DFT results

LAK on r²SCAN geometries gives the nearest metal to an H on metal at an O vacancy holding two H (charge 0) in a-InGaZnO4 obtained at a quenching rate of 270 K ps⁻¹ (remark: such values missed their lab check; a learned potential made the glass; some sites include a lasting rearrangement of the glass) a size of the quadrupole coupling C_Q of ⁷¹Ga (highest of 8 sites where that is Ga) of 40.2 MHz and a scatter (1σ) of the size of the quadrupole coupling C_Q of ⁷¹Ga (over 8 sites where that is Ga) of 11.6 MHz.

scalar-relativistic Hartree-Fock gives the He + Sn system (two neutral atoms in free space) (lowest-lying state found, measured from the free-atom dissociation limit) (remark: not checked against measurements) an interaction energy (0.35 Å apart) of 605.4 eV, an interaction energy (0.4 Å apart) of 428.5 eV, an interaction energy (0.45 Å apart) of 311.9 eV, an interaction energy (0.5 Å apart) of 233.5 eV, an interaction energy (0.6 Å apart) of 140.2 eV and an interaction energy (0.7 Å apart) of 88.96 eV.

DFT (r2SCAN) gives a Br-on-O substitution (Br(O)) in monoclinic hafnia (space group P21/c) (charge +3, on the O site with 3 Hf at 2.04 to 2.14 Å, atom: Br with 2 O at 2.00 to 2.06 Å and 8 Hf at 2.55 to 3.51 Å, part of the defect) a Bader charge of Br (ground state) of 0.18 e.

optB88-vdW//r²SCAN+rVV10 predicts that bis(ethylcyclopentadienyl)ruthenium adsorbed on a full inhibitor layer of pivalic acid (bound by tBuCOOH + OH* → C5H9O2* + H2O; 2.8 per nm²), less one molecule per cell, on a-SiO2 (4.1 OH/nm²) (1.45 nm² periodic slab model) (remark: not checked against measurements; one patch of a glass that a learned potential made; the slab has a lower form) has a molecular adsorption energy (negative if bound) of -1.29 eV.

scalar-relativistic PBE0 predicts that the Mn + Se system (two neutral atoms in free space) (lowest-lying state found, measured from the free-atom dissociation limit) (remark: not checked against measurements) has an interaction energy (0.6 Å apart) of 768.8 eV, an interaction energy (0.7 Å apart) of 461.9 eV, an interaction energy (0.8 Å apart) of 282.3 eV, an interaction energy (0.9 Å apart) of 173.0 eV, an interaction energy (1 Å apart) of 107.2 eV and an interaction energy (1.1 Å apart) of 67.57 eV.

RPBE ΔSCF on r²SCAN+rVV10 geometries predicts that an N atom (in C8H22MoN4; bonded to 2 C and Mo) of reacted Mo(NMe2)4 (split into C8H22MoN4 (on W) and 2 × H (on W)) on pristine tungsten (110) substrate (0.88 nm⁻² coverage) (remark: not checked against measurements; other products may be lower; a charge-transfer final state, so the main line may lie higher) has a core-level N 1s binding-energy shift (relative to N bonded to 2 C and Mo in gaseous Mo(NMe2)4, after adding the adsorbate-free surface's work function) of -1.09 eV.

LAK on r²SCAN geometries gives a Ga atom (neighbours O at 1.87, 1.88 and 1.91 Å; nearest metal Ga at 3.19 Å; 1.82 Å from the defect) with the most spin in its sphere at an O vacancy (charge +1; the missing O was bonded to 3 In and 1 Ga; nearest metals Ga at 1.8 Å, In at 2.3 Å, In at 2.6 Å, In at 2.7 Å and Ga at 3.6 Å) in amorphous In-Ga-O with In:Ga = 1:1 (remark: not checked against measurements; a learned potential made the glass; the isotropic part lacks core polarization; this form is never the stable one in HSE06) an isotropic ⁶⁹Ga hyperfine coupling of 2450 MHz, a principal ⁶⁹Ga hyperfine value (smallest in size) of 2380 MHz, a principal ⁶⁹Ga hyperfine value (middle in size) of 2382 MHz and a principal ⁶⁹Ga hyperfine value (largest in size) of 2587 MHz.

binary-encounter-Bethe (BEB) theory on Hartree-Fock orbitals with an ωB97M-V threshold gives gaseous SiCl2(NHMe2) (name: dichloro(dimethylamine)silicon) (remark: not checked against measurements) a total electron-impact ionization cross section at 70 eV of 17.3 Å², a total electron-impact ionization cross section at 100 eV of 16.6 Å², a total electron-impact ionization cross section at 200 eV of 12.9 Å², a total electron-impact ionization cross section at 500 eV of 7.40 Å² and a total electron-impact ionization cross section at 1000 eV of 4.45 Å².

RPBE + Boltzmann transport predicts that Ge1 Rh3 Y2 (space group R-3m) (remark: the same calculation in r2SCAN missed its lab check) has a phonon-limited resistivity at 673 K (along a) of 103 μΩ cm, a phonon-limited resistivity at 673 K (along c) of 41.6 μΩ cm and a phonon-limited resistivity at 673 K (averaged over directions) of 69.0 μΩ cm.

r²SCAN ΔSCF predicts that the O atom (of those within 4 Å) whose 1s level changes most at an O vacancy (charge 0) in amorphous In-Ga-Zn oxide (In:Ga:Zn = 1:3:6) (remark: not checked against measurements; a learned potential made the glass; some sites may ionize in a larger cell; some sites include a lasting rearrangement of the glass) has a core-level O 1s binding-energy shift (relative to its element's mean in the defect-free film, mean over 17 sites) of -0.02 eV, a core-level O 1s binding-energy shift (relative to its element's mean in the defect-free film, lowest of 17 sites) of -0.74 eV, a core-level O 1s binding-energy shift (relative to its element's mean in the defect-free film, highest of 17 sites) of 1.26 eV, a scatter (1σ) of the core-level O 1s binding-energy shift (over 17 sites) of 0.49 eV, a core-level O 1s binding-energy shift (relative to its element's mean in the defect-free film, mean over the 3 sites where it's bonded to 2 Ga and 1 Zn) of 0.08 eV and a core-level O 1s binding-energy shift (relative to its element's mean in the defect-free film, mean over the 6 sites where it's bonded to 1 Ga and 3 Zn) of 0.15 eV.

r²SCAN on r²SCAN+rVV10 geometries gives the reaction Si-O + HCl → Si-Cl + H-O of one molecule with one Si-O bond in organosilicate glass (SiCOH) with CH2 as a quarter of its bridges (modelled as Si32C16O48H32) (at one 1.63 Å bond picked as typical, with the attacked Si bonded to 3 O and 1 C, and the leaving O to 2 Si at an angle of 140° to the bond) (remark: not checked against measurements; the glass is a bond-switching model) an energy of the molecule beside the bond before it reacts (relative to the free gas and the empty glass) of -0.11 eV.

ωB97M-V//ωB97X-D3(BJ) gives the gas-phase dissociative ionization e⁻ + B(OiPr) → B + OiPr⁺ (rearranged) + 2 e⁻ (remark: not checked against measurements) a thermochemical threshold energy at 0 K of 11.97 eV.

RPBE gives B2 nickel monoaluminide (space group Pm-3m) (remark: not checked against measurements) a squared Drude plasma energy of 48.7 eV².

rev-vdW-DF2//r²SCAN+rVV10 gives hexafluoroacetylacetone (enol) adsorbed on hydroxylated α-Al2O3(0001), with 15.3 bridging OH per nm² (coverage 0.73 per nm², intact) (remark: not checked against measurements; at best metastable, as a reacted form is lower in r2SCAN+rVV10) an adsorption energy (negative if bound) of -0.69 eV.

r²SCAN with spin–orbit coupling gives C49 zirconium disilicide (remark: not checked against measurements) a product ρλ of resistivity and mean free path (constant mean free path, along a) of 22.1 ×10⁻¹⁶ Ω m², a product ρλ of resistivity and mean free path (constant mean free path, along b) of 41.2 ×10⁻¹⁶ Ω m², a product ρλ of resistivity and mean free path (constant mean free path, along c) of 18.4 ×10⁻¹⁶ Ω m² and a product ρλ of resistivity and mean free path (constant mean free path, averaged over directions) of 24.2 ×10⁻¹⁶ Ω m².

r²SCAN+rVV10 on rescaled rev-vdW-DF2 geometries gives substitutional Br on one Si site 4.4 Å below the Si-terminated C54-TiSi2(111) surface (indices refer to a cell with a < b < c) (remark: the same calculation in rev-vdW-DF2 missed its lab check on pure metals; the clean surface is partly reconstructed) a substitution energy (Br taken from gaseous HBr minus ½ H2, Si returned to solid Si) of 2.35 eV.

r²SCAN+rVV10 predicts that a NbN(110)/FE-Hf0.5Zr0.5O2(001) (Pca2_1)/NbN(110) junction at zero bias (short circuit) (8 cation layers, ordered alloy, rock-salt NbN strained to match the film, abrupt interfaces, single domain, polarization referenced to cubic fluorite) (remark: this method missed its lab check; includes any change in the interface's bonding) has a change in the electron barrier on polarization switching (pointing away from the electrode minus toward it) of 1.35 eV, a change in the electron barrier on polarization switching (pointing away from the electrode minus toward it, scaled to a thick film) of 2.22 eV and an effective screening length of 0.180 Å.

DFT (r2SCAN) predicts that an O atom (bonded to 4 In; 3.40 Å from the defect) at interstitial H (charge -1; as a hydroxyl; nearest metals In at 2.6 Å, In at 2.6 Å, In at 2.8 Å, In at 2.9 Å and In at 3.0 Å) in amorphous In2O3 (remark: such values missed their lab check; a learned potential made the glass; it may ionize in a larger cell; metals trap two of the electrons, and in HSE06 such forms are almost never as stable as charge +1; includes a lasting rearrangement of the glass) has a quadrupole coupling C_Q of ¹⁷O of 2.66 MHz and a field-gradient asymmetry η of 0.78.

r²SCAN+rVV10 predicts that Ir_3 supported on β-Si3N4 (10-10) with 4.5 NH2 per nm² and 4.5 NH per nm² (most stable cluster geometry obtained, surface reaction not included) (remark: this method missed its lab check; an atom lies within the surface; may include a change of the surface itself; rests on an intact structure that is metastable against reacting with the surface) has a binding energy per atom against isolated adatoms (positive if bound) of 1.66 eV and an energy to detach one atom as an isolated adatom of 3.02 eV.

harmonic transition-state theory on RPBE//rev-vdW-DF2 gives the reaction CHCC* → CCC* + H* on Ru(10-15) a log10 of the forward rate constant in s⁻¹ (200 °C) of 0.3, a log10 of the forward rate constant in s⁻¹ (300 °C) of 2.6, a log10 of the forward rate constant in s⁻¹ (400 °C) of 4.2 and a log10 of the backward rate constant in s⁻¹ (300 °C, per site at unit coverages) of 5.3.

ωB97X-D3(BJ) gives the transition state of the gas-phase reaction Si(CH3)2(N(CH3)2)2 + C6H5OH → Si(CH3)2(OC6H5)(N(CH3)2) + HN(CH3)2 (singlet path; second reactant: a molecular model of a phenolic hydroxyl; surface modeled: an oxidised carbon mask, or a resist) a H-N distance (forming bond) of 1.05 Å and a H-N Mayer bond order (forming bond) of 0.83.

PBE0-D3(BJ) predicts that gaseous Ga(thd) (thd: 2,2,6,6-tetramethyl-3,5-heptanedionato) has a dipole moment of 2.86 D, a HOMO energy of -6.45 eV, a calculated HOMO-LUMO gap of 5.06 eV, a zero-point energy of 740.2 kJ/mol, a standard entropy at 298 K of 532 J/(mol K) and a harmonic wavenumber of the strongest infrared band of 1573 cm-1.

r²SCAN-D4//ωB97X-D3(BJ) gives the electron-attachment-induced cleavage of vapor-phase HfFCl into neutral HfCl and the atomic fluorine anion (remark: not checked against measurements) a thermochemical threshold energy at 0 K of 3.70 eV.

DFT (r2SCAN) predicts that polar orthorhombic (Pca21) HfO2 with uncompensated vacancies on 1.56% of the O sites ((111) film at +2% biaxial strain, Hf32O63 cell, uniform polarization reversal with oxygen crossing the cation planes, through Pbcm) (remark: the same calculation in r2SCAN+rVV10 missed its lab check; real films switch at far lower fields) has an intrinsic coercive field from the path's steepest slope (forward) of 18.3 MV/cm and an intrinsic coercive field from the path's steepest slope (backward) of 18.3 MV/cm.

r²SCAN-D4/SMD//B3LYP-D4 predicts that HF-mediated Sc–O bond scission in the Sc2O3 model cluster ScF2(H2O)-OSc(OH)2(H2O) in water (plus 3 explicit H2O, etchant conc. 1 M, route beginning with attachment of the incoming group to the metal) (remark: this method missed its lab check; in ωB97M-V/SMD it lies below a neighboring minimum, so is no barrier from that side; includes the metal's uptake of water; the metal may hold too few waters; forms with a further bridge, which can be much lower, were left out) has a Gibbs energy of the second transition state relative to the separated reactants (Sc-O breaks, 25 °C) of -78.8 kJ/mol.

ωB97M-V/SMD//B3LYP-D4 predicts that the first transition state in the aqueous cleavage of the Si-N bond of Si(NHSiH3)2(OH)-NHSiH3 (a cluster model of silicon nitride) by NH2O⁻ (3 further explicit waters, etchant at 1 mol/L, associative path; at this point: Si-O forms) has a Si-N Wiberg bond order (bond to the leaving group) of 0.76, an intrinsic atomic orbital charge on the central Si of 1.74 e, an intrinsic atomic orbital charge on the leaving N of -1.18 e and a Si-O Wiberg bond order (forming bond) of 0.17.

transition-state theory on optB88-vdW//r²SCAN+rVV10 predicts that MoO2Cl2 adsorbed on a full inhibitor layer of bis(dimethylamino)dimethylsilane (bound by SiMe2(NMe2)2 + H* → SiC4H12N* + C2H7N; 2.3 per nm²) on hydroxylated m-ZrO2(-111) surface (4.5 bridging OH/nm²) (surface cell area 1.33 nm², p = 10 Pa) (remark: not checked against measurements; the reference layer relaxed to a lower form; with estimated vibrations) has a log10 of the equilibrium fractional coverage by the intact molecule, ignoring reactions (400 °C) of -10.2.

rev-vdW-DF2 gives Ni on Se's site in free-standing monolayer InSe (remark: the same atoms are lower as another defect; a lower bound, as the guest's own compounds aren't counted; not checked against measurements) a formation energy when neutral (In-rich, with Ni from fcc Ni) of 2.25 eV and a formation energy when neutral (Se-rich, with Ni from fcc Ni) of 3.14 eV.

HSE06 (relaxed in HSE06) predicts that fluorine interstitial defect in a-In-Ga-O, In/Ga = 1/5 (fluoride site at q = -1, bond lengths F–Ga 1.96 Å and F–In 2.22 Å, EF at the CBM, referenced to ½F2) (remark: a learned potential made the glass; not checked against measurements; one site in one model) has a formation energy (charge -1) of -3.12 eV.

rev-vdW-DF2 predicts that cyclo[CCH(O)CH2CH2CCHCHCH]_ad + O_ad → cyclo[C(O)CCHCHCHCCH2CH2]_ad + OH_ad on the (211) surface of Rh (remark: this method missed its lab check) has an activation barrier from the separately adsorbed reactants of 1.16 eV.

r²SCAN-D4//ωB97X-D3(BJ) predicts that dissociative electron capture by gaseous ReBr3 to give ReBr2⁻ and atomic bromine (remark: not checked against measurements) has a thermochemical threshold energy at 0 K of 0.97 eV.

r²SCAN-D4/SMD//B3LYP-D4 gives ethylenediamine-assisted hydrolysis of the Si–N bond in the silicon nitride cluster model Si(NHSiH3)2(OH)-NHSiH3 in aqueous solution (3 additional explicit water molecules, 1 M etchant, associative mechanism) (remark: this method missed its lab check; in ωB97M-V/SMD it lies below a neighboring minimum, so is no barrier from that side) a Gibbs energy of the second transition state relative to the separated reactants (H transfer, 25 °C) of 46.0 kJ/mol and a Gibbs energy of the fourth transition state relative to the separated reactants (Si-N breaks, 25 °C) of 24.2 kJ/mol.